At the r²SCAN level, orthorhombic RbCdPdF6 [Imma, No. 74] shows an electron effective mass along c of 1.2 m_0 and an electron effective mass along the a axis of 2.4 m_0.
According to r²SCAN, tetragonal LaYCu2O2Te2 [P4mm, No. 99] has an in-plane (ab) electron effective mass of 2.3 m_0 and an electron effective mass along c of 0.56 m_0.
According to r²SCAN+rVV10, tetragonal gold(I) iodide [P42/ncm, No. 138] has an in-plane (ab) electron effective mass of 0.55 m_0 and an electron effective mass along c of 0.39 m_0.
According to r²SCAN+rVV10, orthorhombic MgH4S2I2 [Cmm2, No. 35] has an electron effective mass along the a axis of 0.77 m_0, an effective electron mass in the b direction of 1.0 m_0 and an electron effective mass along c of 1.4 m_0.